crystal & space group & case & theory & magnetic moment of Co in the lowest-energy state [μ_B] \\
\hline
cubic nickel silicide Ni₃Si & Pm3̄m, #221 & Co diffusion by exchange with a vacancy, on Ni's site, paired with a vacancy of Ni & PBEsol on r2SCAN geometries & 0 \\